a-SiO2 (4.1 OH/nm²), reaction [C2F3O2]* + Hf(NMe2)4 → NMe2* + [C2F3O2]Hf(NMe2)3 (Hf(NMe2)4 = tetrakis(dimethylamido)hafnium) at a full inhibitor layer of CF3COOH (bound by CF3COOH + OH* → C2O2F3* + H2O; 3.4 per nm²), less one molecule per cell,, surface cell area 1.45 nm² by optB88-vdW//r2SCAN+rVV10 (remark: not checked against measurements; a higher saddle may lie on the way; an unconfirmed saddle; one patch of a glass that a learned potential made; the slab has a lower form) -> TS energy relative to separated reactants -0.81 eV, ETS − EIS, with the adsorbed state as initial state (IS) 0.19 eV